tetragonal WGeSi (I4mm) by DFT (LDA) -> formation energy -0.21 eV per atom
tetragonal AgAu2InSb2 (silver gold indium antimonide) (P-4m2) by DFT-HSE06 (remark: doubtful: it includes the strain energy of another functional's geometry) -> formation energy -0.07 eV per atom
orthorhombic SrO3 (strontium oxide) (Aea2) by WC -> formation energy -1.61 eV per atom
monoclinic AsSI (C2/m) by DFT (LDA) -> formation energy -0.40 eV per atom
hexagonal LaInO3 (lanthanum indium oxide) (P6_3/mmc) by r2SCAN+D3(BJ) -> formation energy -2.80 eV per atom
tetragonal Na2TeO4 (I-42m) by SevenNet-0+D3(BJ) (machine-learned potential) -> formation energy -1.40 eV per atom; vs experiment: Na2TeO4 (phase not stated): formation enthalpy = -313 kcal/mol (298 K)
tetragonal intermetallic AgLaSn (I4/mmm) by SCAN (remark: doubtful: it includes the strain energy of another functional's geometry) -> formation energy -0.57 eV per atom
Al7N2P4As (R3m) by DFT-PBEsol -> formation energy -0.52 eV per atom
tetragonal intermetallic MgLaSn (I4/mmm) by DFT-HSE06 -> formation energy -0.73 eV per atom
tetragonal ordered Cs0.25K0.25Rb0.5MgSb (I4mm) by PBEsol+D3(BJ) (remark: doubtful: it includes the strain energy of another functional's geometry) -> formation energy -0.59 eV per atom
monoclinic RhPtCu2Te8 (rhodium platinum copper telluride) (C2/m) by DFT (LDA) (remark: doubtful: it includes the strain energy of another functional's geometry) -> formation energy -0.20 eV per atom
monoclinic Sn3Pb2SeTe4 (C2/m) by DFT-r2SCAN -> formation energy -0.38 eV per atom
trigonal Ga2H2IBr3 (P3m1) by optB88-vdW -> formation energy -0.32 eV per atom
monoclinic Pt3GeSi2 (Cm) by optB86b-vdW (remark: doubtful: it includes the strain energy of another functional's geometry) -> formation energy -0.35 eV per atom
monoclinic NaCd2AlSe3S (Cm) by DFT-HSE06 -> formation energy -0.99 eV per atom
orthorhombic Al5As3Se3 (Pmm2) by DFT-r2SCAN -> formation energy -0.80 eV per atom
orthorhombic AgAuO2 (silver gold oxide) (Pmmm) by DFT (LDA) -> formation energy -0.29 eV per atom
tetragonal intermetallic ZrAuAg2 (I4/mmm) by DFT-PBEsol -> formation energy -0.20 eV per atom
tetragonal TaPdNi2Ge2 (tantalum palladium nickel germanide) (P4mm) by DFT-r2SCAN -> formation energy -0.31 eV per atom
trigonal In2AlNSb2 (P3m1) by r2SCAN-L -> formation energy -0.04 eV per atom
rhombohedral ordered In0.6Al0.4As0.2Sb0.8 (R3m) by PBEsol+D3(BJ) -> formation energy -0.02 eV per atom
ScZrRuAu (P4mm) by DFT-r2SCAN -> formation energy -0.70 eV per atom
orthorhombic CsKAuP (cesium potassium gold phosphide) (Ama2) by r2SCAN+D3(BJ) (remark: doubtful: it includes the strain energy of another functional's geometry) -> formation energy -0.56 eV per atom
IrB2 (Pmmn) by AM05 -> formation energy -0.13 eV per atom
Mo7Ge (Pm-3) by MACE-MPA-0 (machine-learned potential) -> formation energy 0.01 eV per atom
monoclinic H2CdO2 by r2SCAN+D3(BJ)-ATM -> formation energy -1.18 eV per atom; vs experiment: H2CdO2 (hexagonal, P-3m1): formation enthalpy = -561 kJ/mol (298 K)
trigonal ordered InP0.5As0.25Sb0.25 (P3m1) by PET-OMat-S (machine-learned potential) -> formation energy -0.16 eV per atom
tetragonal Al4NP2As (P-4m2) by vdW-DF3-opt1 (remark: doubtful: it includes the strain energy of another functional's geometry) -> formation energy -0.67 eV per atom
hexagonal intermetallic TaRhPt (P6_3/mmc) by WC (remark: doubtful: it includes the strain energy of another functional's geometry) -> formation energy -0.56 eV per atom
rhombohedral VPdS2 (vanadium palladium sulfide) (R-3m) by DFT-r2SCAN -> formation energy -0.80 eV per atom
ScAgZrS4 (Imma) by DFT-PBEsol -> formation energy -1.44 eV per atom
cubic HgHfF6 (mercury hafnium fluoride) (Fm-3m) by DFT-HSE06 -> formation energy -3.08 eV per atom